{"compound": "orthorhombic NbMoB", "space_group": "Cmcm", "system": "face: (0 1 0)", "method": "DFT (r2SCAN)", "proportion of the equilibrium crystal habit covered by {010} faces [%]": 0.0}